Calculated properties

reaction 4 AlH3(N(CH3)3)(g) + RuOF4(g) → Ru(s) + 4 AlF(g) + 4 N(CH3)3(g) + 5 H2(g) + H2O(g) | r2SCAN+rVV10//rev-vdW-DF2 (remark: this method missed its lab check, putting depositions too far uphill) | electronic reaction energy: -2.93 eV | reaction free energy with each gas at 1 bar (200 °C): -8.93 eV | reaction free energy with each gas at 1 bar (300 °C): -10.12 eV | reaction free energy with each gas at 1 bar (400 °C): -11.32 eV
reaction MoH2Cp2(g) + 10 NH3(g) → Mo(s) + 10 HCN(g) + 16 H2(g) | optB88-vdW//rev-vdW-DF2 (remark: this method missed its lab check, putting depositions too far uphill) | electronic reaction energy: 19.19 eV | reaction free energy with each gas at 1 bar (200 °C): 5.97 eV | reaction free energy with each gas at 1 bar (300 °C): 3.95 eV | reaction free energy with each gas at 1 bar (400 °C): 1.89 eV
reaction [IrCl3]2(g) → 2 Ir(s) + 3 Cl2(g) | r2SCAN+rVV10//rev-vdW-DF2 (remark: this method missed its lab check, putting depositions too far uphill) | electronic reaction energy: 1.74 eV | reaction free energy with each gas at 1 bar (200 °C): 0.49 eV | reaction free energy with each gas at 1 bar (300 °C): 0.25 eV | reaction free energy with each gas at 1 bar (400 °C): 0.02 eV
reaction Rh(acac)3(g) + 24 N2O(g) → Rh(s) + 15 CO2(g) + 21/2 H2(g) + 24 N2(g), acac: acetylacetonate | r2SCAN+rVV10//rev-vdW-DF2 (remark: this method missed its lab check, putting depositions too far uphill) | electronic reaction energy: -53.31 eV | reaction free energy with each gas at 1 bar (200 °C): -72.62 eV | reaction free energy with each gas at 1 bar (300 °C): -75.99 eV | reaction free energy with each gas at 1 bar (400 °C): -79.42 eV
reaction MoO2Br2(g) + 5 SiH2I2(g) → MoSi2(s) + SiBr2(g) + 2 SiO(g) + 5 H2(g) + 10 I(g) | r2SCAN+rVV10//rev-vdW-DF2 (remark: this method missed its lab check, putting depositions too far uphill) | electronic reaction energy: 20.13 eV | reaction free energy with each gas at 1 bar (200 °C): 13.85 eV | reaction free energy with each gas at 1 bar (300 °C): 12.59 eV | reaction free energy with each gas at 1 bar (400 °C): 11.32 eV